vdW-DF3-opt1 predicts that the (0001) surface of Ba1 Mo3 Se3 (space group P63/m) (11.2 Å film) has a calculated VBM–CBM gap of 0.00 eV.
HSE06 predicts that Bi1 Sc3 Se6 (space group P21/m) has a calculated VBM–CBM gap of 1.94 eV.